RPBE run on TiSSe, sheet, +1.5% uniaxial strain in its plane, at right angles to a shortest lattice vector finished: work function = 5.32 eV
DFT-LDA run on ZrSnSe4, 2D sheet finished: work function = 6.02 eV
DFT (PBE) run on SrHfS6, 2D sheet (remark: doubtful) finished: work function = 5.32 eV
DFT (PBE) run on SnSeTe, sheet (remark: doubtful) finished: work function = 5.34 eV
r2SCAN meta-GGA run on Hf2Te2P, 2D sheet finished: work function = 4.97 eV
DFT (PBEsol) run on NbSe2 (niobium diselenide), 2D sheet finished: work function = 5.57 eV
AM05 run on TaNbS2Se2, 2D sheet, in-plane strain: +0.8%, biaxial finished: work function = 4.92 eV
RPBE run on WVSe2Te2, 2D sheet (remark: doubtful) finished: work function = 4.41 eV